According to ωB97M-V/SMD//B3LYP-D4, the fourth transition state in the aqueous oxidation of the Zn-Te bond of Zn(OH)(H2O)2-TeH (a cluster model of ZnTe) by Br2 (3 further explicit waters, etchant at 1 mol/L, multistep oxidation; at this point: Zn-Br forms and Zn-Te breaks) (remark: the vibrations don't confirm a saddle) has a Zn-Te WBO (bond to leaving group) of 0.14, an intrinsic atomic orbital (IAO) charge on the Zn center of 1.50 e, a leaving Te atom charge (IAO) of 0.33 e and a Zn-Br WBO (bond being formed) of 0.11.